DFT results

| Compound | Space group | System | Method | Remark | N↑ − N↓ in the atom's Voronoi cell [electrons] |
|---|---|---|---|---|---|
| Si | - | substitutional gallium dopant adjacent to a substitutional boron dopant, charge -1, spin 1/2, about C3v symmetry, nucleus: Si with 4 Si at 2.36 to 2.37 Å, 5.77 Å from the atom with the most spin, mean of 3 alike | DD-PBE0 on HSE06 geometries | probably depends on the cell's size | 0.009 |
| rutile SnO₂ | No. 136 | iron replacing tin, charge +1, spin 3/2, about D2h symmetry, nucleus: Sn with 6 O at 2.06 to 2.09 Å, 5.86 Å from the atom with the most spin, mean of 4 alike | PBEsol on HSE06 geometries | the ground state is unsure | 0.001 |
| alpha-quartz SiO₂ | No. 154 | interstitial nitrogen atom, charge 0, spin 1/2, about C1 symmetry, nucleus: Si with 4 O at 1.61 Å, 3.73 Å from the atom with the most spin | DD-PBE0 on HSE06 geometries | - | 0.000 |
| zinc-blende GaP | F-43m | vacancy of Ga next to a vacancy of P, charge -3, spin 1/2, about Cs symmetry, nucleus: P with 4 Ga at 2.34 to 2.42 Å, 5.77 Å from the atom with the most spin, mean of 2 alike | DD-PBE0 on HSE06 geometries | - | 0.034 |